Computed values

Task: estimate the vdW-DF-cx result for Ti2ZnN MAX phase (+2% biaxial strain in the (0001) plane, other dimensions held).
Answer: density of states within about 0.2 eV of the Fermi level 0.501 states/eV per atom

Task: estimate the HSEsol+SOC result for La3RhTe2 [I4/mmm].
Answer: density of states within about 0.2 eV of the Fermi level 0.544 states/eV per atom

Q: What does PET-OMat-S+D3(BJ) (machine-learned potential) give for CdN3 [P2_1/c] (remark: without LO-TO splitting)?
A: The highest zone-center phonon frequency is 2277 cm⁻¹.

Task: estimate the DFT (LDA) result for Cd2SeTe [P4/nmm] (-1.5% uniaxial strain along [100]).
Answer: theoretical band gap 0.00 eV

Q: What does M11 give for Sn4Pb2S3Te3 [Pm] (remark: doubtful)?
A: The theoretical band gap is 3.73 eV.

Task: estimate the DFT (r2SCAN) result for NaCuSe [Cmme] (+1% biaxial strain in the (001) plane) (remark: doubtful: it relaxed to a cell whose proportions differ from the given one's by over 8%).
Answer: median energy of the optical transitions 5.275 eV, energy relative to the unstrained cell 0.313 meV/atom and mean in-plane stress, positive in tension 0.189 GPa

Q: What does PET-MAD-S 1.6 (machine-learned potential) give for Mg2Zn3S2Te3 [R3m] (-1% uniaxial strain along [1-100])?
A: The volume is 26.3 Å³ per atom.

Q: What does hybrid DFT (HSE06) give for SrAuAs [P-6m2] (+1.6% biaxial strain in the (0001) plane)?
A: The theoretical band gap is 0.00 eV.